DFT results

1. Ag_1 on Mo(110): r²SCAN+rVV10 nearest-neighbour distance to Mo at the saddle point for the most facile hop 2.70 Å, height above the topmost atom of the clean surface at the saddle point of the lowest-barrier hop 2.29 Å, q_Bader(TS), lowest-barrier hop -0.21 e, magnitude of the Hirshfeld atomic spin population N↑ − N↓ of the adatom at the easiest hop's saddle point 0.00 μB